DFT results

Task: estimate the DFT (PBEsol) result for Ru2IrCuAl2 (P4/mmm).
Answer: N(E) within ~0.2 eV of E$_F$ 0.994 states/eV per atom

Q: What does r2SCAN+SOC give for TaNb$_2$Mo$_3$(101) (No. 123) (thickness t = 6.1 Å)?
A: The N(E) within ~0.2 eV of E$_F$ is 0.877 states/eV per atom.

Task: estimate the DFT (r2SCAN) result for Ca$_2$PtAu(110) (No. 123) (thickness t = 12.4 Å) (remark: doubtful).
Answer: N(E) within ~0.2 eV of E$_F$ 0.433 states/eV per atom

Task: estimate the DFT (r2SCAN) result for the (10-10) surface of Zr2V3Pt (P63/mmc) (4.4 Å film).
Answer: N(E) within ~0.2 eV of E$_F$ 1.461 states/eV per atom

Q: What does DFT (r2SCAN) give for the (10-10) surface of NiAl5 (P-3m1) (9.8 Å film)?
A: The N(E) within ~0.2 eV of E$_F$ is 0.429 states/eV per atom.

Q: What does DFT (PBEsol) give for WCr$_2$(10-10) (No. 194) (thickness t = 12.4 Å)?
A: The N(E) within ~0.2 eV of E$_F$ is 1.309 states/eV per atom.

Task: estimate the vdW-DF-cx result for Sr$_2$RhGa(11-20) (No. 160) (thickness t = 10.7 Å).
Answer: N(E) within ~0.2 eV of E$_F$ 0.685 states/eV per atom

Task: estimate the hybrid DFT (HSE06) result for YScAsTe(11-20) (No. 160) (thickness t = 10.0 Å).
Answer: N(E) within ~0.2 eV of E$_F$ 0.188 states/eV per atom

Task: estimate the BEEF-vdW result for Fe4Zn3 (I4/mmm).
Answer: N(E) within ~0.2 eV of E$_F$ 0.780 states/eV per atom, spin polarisation near the Fermi level -13.12 % and highest spin magnetic moment among all atomic sites 2.211 μB

Q: What does rVV10 give for a 2D sheet of NbFeSe$_2$ (No. 14) (1L)?
A: The N(E) within ~0.2 eV of E$_F$ is 0.505 states/eV per atom, the spin polarisation near the Fermi level is -3.47 % and the highest spin magnetic moment among all atomic sites is 2.039 μB.

Q: What does DFT (PBEsol) give for YHfSb(100) (No. 129) (thickness t = 8.5 Å)?
A: The N(E) within ~0.2 eV of E$_F$ is 1.199 states/eV per atom.

Task: estimate the DFT (r2SCAN) result for CsCl-type GdAl(110) (thickness t = 5.1 Å).
Answer: N(E) within ~0.2 eV of E$_F$ 0.730 states/eV per atom, spin polarisation near the Fermi level 23.67 % and highest spin magnetic moment among all atomic sites 7.021 μB

Task: estimate the r2SCAN+D3(BJ)-ATM result for Ag$_5$Al$_3$(11-20) (No. 160) (thickness t = 5.8 Å).
Answer: N(E) within ~0.2 eV of E$_F$ 0.261 states/eV per atom

Q: What does DFT (r2SCAN) give for Y$_2$Pt$_2$In$_3$(110) (No. 12) (thickness t = 11.9 Å)?
A: The N(E) within ~0.2 eV of E$_F$ is 0.638 states/eV per atom.

Task: estimate the hybrid DFT (HSE06) result for Ti$_5$In(010) (No. 38) (thickness t = 8.8 Å).
Answer: N(E) within ~0.2 eV of E$_F$ 0.630 states/eV per atom

Q: What does r2SCAN+SOC give for the (100) surface of Zr2TiN (Immm) (8.2 Å film)?
A: The N(E) within ~0.2 eV of E$_F$ is 0.929 states/eV per atom.

Task: estimate the hybrid DFT (HSE06) result for a (110) slab of Mn$_2$FeGe (ca. 8 Å thick).
Answer: N(E) within ~0.2 eV of E$_F$ 0.295 states/eV per atom, spin polarisation near the Fermi level 10.12 % and highest spin magnetic moment among all atomic sites 3.900 μB

Q: What does OFR2 give for Nb$_8$Pd(001) (No. 69) (thickness t = 20.6 Å)?
A: The N(E) within ~0.2 eV of E$_F$ is 1.078 states/eV per atom.

Task: estimate the DFT (r2SCAN) result for the (11-20) surface of Hf2GaN (R-3m) (4.8 Å film).
Answer: N(E) within ~0.2 eV of E$_F$ 0.513 states/eV per atom

Q: What does DFT (PBEsol) give for BaFeN$_3$(010) (No. 12) (thickness t = 6.6 Å) (remark: doubtful)?
A: The N(E) within ~0.2 eV of E$_F$ is 0.276 states/eV per atom, the spin polarisation near the Fermi level is -37.99 % and the highest spin magnetic moment among all atomic sites is 0.433 μB.

Q: What does rev-vdW-DF2 give for BaSrPt(11-20) (No. 156) (thickness t = 8.8 Å)?
A: The N(E) within ~0.2 eV of E$_F$ is 0.360 states/eV per atom.

Task: estimate the HISS result for Pt$_2$Pd$_7$ (No. 189).
Answer: N(E) within ~0.2 eV of E$_F$ 1.200 states/eV per atom

Task: estimate the hybrid DFT (HSE06) result for Ba$_3$Ge$_4$(010) (No. 71) (thickness t = 12.4 Å).
Answer: N(E) within ~0.2 eV of E$_F$ 0.358 states/eV per atom

Task: estimate the DFT (PBEsol) result for Co$_4$InS$_8$(001) (No. 216) (thickness t = 14.4 Å).
Answer: N(E) within ~0.2 eV of E$_F$ 0.514 states/eV per atom

Q: What does optB88-vdW give for BaSc$_2$S$_3$ (No. 164)?
A: The N(E) within ~0.2 eV of E$_F$ is 0.487 states/eV per atom, the polycrystalline shear modulus in the Voigt-Reuss-Hill approximation is 43.37 GPa, the VRH Young's modulus is 109.6 GPa, the C$_{11}$ is 129.3 GPa, the C$_{12}$ is 38.20 GPa and the C$_{13}$ is 61.24 GPa.

Task: estimate the DFT (r2SCAN) result for LaYRhCu(110) (No. 216) (thickness t = 9.9 Å) (remark: doubtful).
Answer: N(E) within ~0.2 eV of E$_F$ 0.834 states/eV per atom

Task: estimate the mBEEF result for Ta$_3$Pd(100) (No. 65) (thickness t = 3.4 Å).
Answer: N(E) within ~0.2 eV of E$_F$ 1.083 states/eV per atom

Task: estimate the DFT (PBEsol) result for Ti$_2$Ni$_3$(001) (No. 63) (thickness t = 8.5 Å).
Answer: N(E) within ~0.2 eV of E$_F$ 0.831 states/eV per atom

Task: estimate the hybrid DFT (HSE06) result for CaMg$_6$Zn$_6$(10-11) (No. 191) (thickness t = 12.6 Å) (remark: doubtful).
Answer: N(E) within ~0.2 eV of E$_F$ 0.284 states/eV per atom

Task: estimate the DFT (r2SCAN) result for Zr$_2$PdAl$_2$(100) (No. 127) (thickness t = 19.4 Å).
Answer: N(E) within ~0.2 eV of E$_F$ 0.485 states/eV per atom

Task: estimate the hybrid DFT (HSE06) result for LaRhNP (No. 129).
Answer: N(E) within ~0.2 eV of E$_F$ 0.243 states/eV per atom

Q: What does DFT-LDA give for Co$_2$NiAl$_3$(101) (No. 123) (thickness t = 10.7 Å)?
A: The N(E) within ~0.2 eV of E$_F$ is 0.767 states/eV per atom.